{"compound": "Al0.25Ga0.75N grown pseudomorphically on GaN(0001)", "system": "N vacancy (charge +3; 4.1 Å into the Al0.25Ga0.75N from the interface at the N face (000-1) of GaN; nearest its centre are Al at 2.4 Å, Ga at 2.4 Å and Ga at 2.4 Å) in a stack", "method": "PBEsol on HSE06 geometries", "remark": "atoms' shifts narrowly missed their lab check; one small model of the interface; the alloy is an ordered stand-in", "initial-state N 1s core-level binding-energy shift from the defect, 3-atom mean at 3.2 Å from the defect's centre, sort ranked 3rd highest in value of 3 there [eV]": 1.19, "initial-state N 1s binding-energy shift caused by the defect, mean over 2 atoms 3.2 Å from the defect's centre, the 2nd highest in value of 3 sorts there [eV]": 1.33, "initial-state N 1s binding-energy shift caused by the defect (mean over 2 atoms 3.2 Å from the defect's centre, the highest in value of 3 sorts there) [eV]": 1.41, "average initial-state N 1s BE shift due to the defect for 2 atoms 3.3 Å from its center [eV]": 1.33}
{"compound": "SiO2 on Si3N4", "system": "interstitial O (charge +1; spin moment 1 μB; 2.9 Å into the amorphous Si3N4 from the interface; nearest its centre are O at 0.0 Å, Si at 1.6 Å and Si at 1.6 Å) in a stack", "method": "PBEsol on HSE06 geometries", "remark": "atoms' shifts narrowly missed their lab check; one small model of the interface; atoms move off their sites", "initial-state N 1s core-electron binding energy shift (ΔCEBE) induced by the defect on one atom lying 2.7 Å from its centre, the highest in value of 3 classes at that radius [eV]": 1.46, "initial-state contribution to the defect-induced N 1s binding-energy shift of an atom 3.0 Å from the defect's center [eV]": 0.33, "initial-state contribution to the defect-induced O 1s binding-energy shift of an atom 3.0 Å from the defect's center [eV]": 0.26, "initial-state Si 2p core-electron binding energy shift (ΔCEBE) induced by the defect on one atom lying 3.2 Å from its centre, the lower in value of 2 classes at that radius [eV]": 0.11, "defect-induced Si 2p core-level binding energy shift (initial-state approximation, single atom at 3.2 Å from the defect centre, higher-valued of 2 groups there) [eV]": 0.80, "initial-state Si 2p core-electron binding energy shift (ΔCEBE) induced by the defect on one atom lying 3.4 Å from its centre, the lower in value of 2 classes at that radius [eV]": 0.18}
{"compound": "Si3N4 on the polar faces of GaN", "system": "N vacancy (charge 0; spin moment 1 μB; 5.1 Å into the amorphous Si3N4 from the interface at the Ga face (0001) of GaN; nearest its centre are Si at 1.4 Å, Si at 2.0 Å and N at 2.7 Å) in a stack", "method": "PBEsol on HSE06 geometries", "remark": "atoms' shifts narrowly missed their lab check; one small model of the interface; includes a wider rearrangement of the stack; atoms move off their sites; a lower structure may be missing", "defect-induced N 1s core-level binding energy shift (initial-state approximation, single atom at 3.2 Å from the defect centre, higher-valued of 2 groups there) [eV]": -0.18, "initial-state Si 2p core-electron binding energy shift (ΔCEBE) induced by the defect on one atom lying 3.4 Å from its centre, the lower in value of 2 classes at that radius [eV]": -0.57, "defect-induced Si 2p core-level binding energy shift (initial-state approximation, single atom at 3.4 Å from the defect centre, higher-valued of 2 groups there) [eV]": 0.08}